Computed values

Task: estimate the r²SCAN on HSE06 geometries result for the hydrogen-zirconium pair (H_{i}–Zr_{Hf}) in monoclinic HfO2 (#14) (charge 0, spin 1/2, about C1 symmetry, nucleus: O with 3 Hf at 2.13 to 2.21 Å and 1 Zr at 2.21 Å, 2.21 Å from the atom with the most spin) (remark: this charge is never the stable one; in a test radical the isotropic part was over 25% off the all-electron value).
Answer: a_iso(¹⁷O) -3.68 MHz and anisotropic ¹⁷O hyperfine coupling constant b (A∥ = a + 2b) -2.96 MHz

Task: estimate the DD-PBE0 on HSE06 geometries result for silver substituting for silicon (Ag_{Si}) in low quartz (SiO2) (charge +1, spin 1, about C1 symmetry, nucleus: O with 1 Si at 1.63 Å and 1 Ag at 1.89 Å, 3.15 Å from the atom with the most spin) (remark: a lower, rearranged state exists; may be spin-contaminated).
Answer: a_iso(¹⁷O) -11.1 MHz, anisotropic ¹⁷O hyperfine coupling constant b (A∥ = a + 2b) -31.6 MHz, quadrupolar coupling constant χ of oxygen-17 -9.75 MHz and Voronoi atomic spin population ρ 0.365 electrons